Formula	Symmetry	Method	Result
InAlTe$_{3}$	P2$_{1}$/c	r2SCAN+rVV10	Al quadrupolar coupling magnitude 2.80 MHz; highest zero-field quadrupole resonance frequency of the Al nuclei 0.790 MHz
CuCr(NH$_{3}$)$_{4}$O$_{4}$	C2/c	r2SCAN+U+rVV10	Cr quadrupolar coupling magnitude 2.01 MHz; highest zero-field quadrupole resonance frequency of the Cr nuclei 1.08 MHz